crystal  space group  case  method  remark  result
InSnO3  P-31m  -  DFT-PBEsol  without LO-TO splitting  highest phonon wavenumber at q = 0 (without LO–TO splitting) 683 1/cm
Al5 Cu3 Ni1 Pt1  #99  -  DFT-r2SCAN  -  V/N 13.0 Å3/atom
davemaoite (calcium metasilicate)  #221  -  HISS  -  calculated band gap 7.32 eV
TaNb5As6  Amm2  -  PET-OMat-S (machine-learned potential)  -  G_VRH 93.86 GPa; modulus of elasticity (Hill average) 235.7 GPa; polycrystalline Poisson's ratio ν (Hill average) 0.256; polycrystalline P-wave velocity 5.794 km/s; speed of sound (shear waves, polycrystal) 3.320 km/s; elastic Debye temperature θD 420.6 K
Au1 Pd2 V1  #123  -  DFT-PBEsol  -  V/N 14.7 Å3/atom
GeSb4S7  P-3m1  -0.75% biaxial strain in the (0001) plane  r2SCAN+rVV10  -  lattice constant a 3.846 Å; c lattice constant 21.81 Å; crystallographic density Dx 4.660 g/cm3; average nearest-neighbour interatomic distance 2.680 Å; minimum distance from S to its nearest neighbors 2.648 Å; distance from S to its farthest first-shell neighbor 2.882 Å
NiVO4  Imma  -  DFT-PBEsol  -  N(E) within ~0.4 eV of EF 0.519 states/eV per atom; maximum local spin moment 0.000 μ_B; spin polarisation in the vicinity of the Fermi level -0.17 %
F6 Hg1 Pt1  #148  -  WC  -  V/N 13.2 Å3/atom
CaLa2Zn6  P6/mmm  -  DFT (LDA)  doubtful: it includes the strain energy of another functional's geometry  enthalpy of formation -0.28 eV per atom
Ba1 In8 Rh4 Ru2 Sr1  #10  -  PET-OMat-S (machine-learned potential)  -  softest optical mode frequency at q = 0 (negative if unstable) 52.94 1/cm
Bi3 Ca7 O2  #139  +2.4% isotropic strain within the (001) plane  DFT-HSE06  doubtful  energy relative to the unstrained structure 5.995 meV/atom
BaSi4O9  P-6c2  -  SevenNet-l3i5 (machine-learned potential)  -  enthalpy of formation -2.84 eV per atom
Ge1 O4 Si1  #113  +0.8% isotropic strain within the (100) plane  MACE-MPA-0 (machine-learned potential)  -  energy relative to the unstrained structure 1.695 meV/atom; average of the two in-plane principal stresses (tension taken as positive) 3.814 GPa
Bi1 Se4 V1  #52  -  DFT-HSE06  -  magnetization M 0.06 μB/atom
CaFePtSi2  I-4m2  -  DFT-r2SCAN  -  N(E) within ~0.2 eV of EF 0.369 states/eV per atom
WMoSi3C5  R3m  -  PBEsol+DMFT  -  calculated band gap 0.00 eV